DFT results

| Formula | Space group | Functional | Remark | E_mix (ref. LiAg3ZrSe4 and LiCu3ZrSe4, both P-43m) [meV atom⁻¹] |
|---|---|---|---|---|
| LiCu2AgZrSe4 | P-42m | DFT (PBEsol) | doubtful: the cell and its end members may not have kept one structure | -12.70 |